Compound, Symmetry, Method, Average nearest-neighbor distance at the 11-coordinate Au site [Å]
Au4In3Sn3, "P2/c, no. 13", r2SCAN, 3.239